When La2Pt4In3Sn (space group P-4m2, No. 115) is calculated with DFT (r2SCAN), the Sn 5p partial density of states at the Fermi level per eV per Sn atom is 0.32.